Computed values

With r2SCAN meta-GGA, we obtain for ScV$_{2}$Ge [P4mm, No. 99] a net magnetic moment of 0.21 μB/atom.
Calculations on Mg$_{3}$NiTi$_{5}$N$_{9}$ [C2/m, No. 12] with r2SCAN meta-GGA yield a volume of 10.1 Å³/atom.
With r2SCAN meta-GGA, we obtain for Sc$_{2}$W [P-3, No. 147] a volume of 21.4 Å³/atom.
Calculations on CaB$_{2}$TeO$_{6}$ [P-31c, No. 163] with r2SCAN meta-GGA yield a net magnetic moment of 0.00 μB/atom.
With r2SCAN+U, we obtain for the Sr$_{8}$Ti$_{5}$Tc$_{3}$O$_{24}$ (0 0 1) surface [Pmmm, No. 47] (remark: may be polar) a surface energy of 1.30 J/m2.
Calculations on As$_{2}$Te$_{3}$ [P6$_{3}$cm, No. 185] with r2SCAN+rVV10 yield a net magnetic moment of 0.00 μB/atom.
With HSE06 hybrid DFT, we obtain for α-Zn$_{2}$V$_{2}$O$_{7}$ a theoretical least direct gap of 4.15 eV.
With r2SCAN+U, we obtain for Sc$_{2}$GaTiO$_{5}$ [P2/c, No. 13] a largest atomic moment of 0.61 μB, a magnetisation of 0.00 T, a size of the spin polarisation at Fermi level of 0.00 % and a lead of parallel spins over the best other order of -133 meV per magnetic atom.
With HSE06+D3, we obtain for Cd4GeTe2Se4 [Cc] a bulk modulus in HSE06 of 35 GPa, a shear modulus in HSE06 of 18 GPa, a Young's modulus in HSE06 of 46 GPa, a mean sound speed of 1.92 km/s and a shear modulus of the softest plane and direction of 16.2 GPa.
With r2SCAN meta-GGA, we obtain for BaCaPtAs$_{2}$ [Cmcm, No. 63] a volume of 25.5 Å³/atom.
With a test of r2SCAN+U's magnetic order (no splitting calculated), we obtain for FeSbO$_{4}$ [P-42$_{1}$m, No. 113] a mean altermagnetic splitting in HSE06 of 0.000 eV.
Calculations on Li$_{4}$O [Pmmn, No. 59] with r2SCAN meta-GGA yield a volume of 13.3 Å³/atom.